Calculated properties

We ran PBE on hexagonal YTlO2 in P6_3/mmc and found that its ΔEf is -2.35 eV/atom.